Computed values

When an N atom (in C4H13N2Si; bonded to 2 C and Si; one of 2 alike) of the adsorbed product of the step Si-H* + SiH(NMe2)3 → Si-SiH(NMe2)2* + HNMe2 on H–Si(100)(2×1) with one Si–H bond per dimer atom (coverage 0.85 per nm²) is calculated with r2SCAN+rVV10 (remark: the product may have lower forms), the d_N-C is 1.45 angstrom, the d_N-Si is 1.72 angstrom and the height h above the top non-H atom of the adsorbate-free slab is 2.8 angstrom.

We ran DFT-HSE06 on S on O's site in InGaZnO4 in P2/m (Ga and Zn ordered in rows, charge +1, spin 1/2, on the O site with 2 Ga and 2 Zn at a mean 2.03 Å, about Cs symmetry, nucleus: Ga with 3 O at 1.82 to 1.89 Å and 1 S at 2.25 Å, 2.25 Å from the atom with the most spin, mean of 2 alike) (remark: this charge is never the stable one) and found that its Voronoi spin population of the atom is -0.006 electrons, its s-projected spin magnetization within the atom's PAW sphere is -0.002 electrons and its p-orbital spin population in the atom's PAW sphere is -0.005 electrons.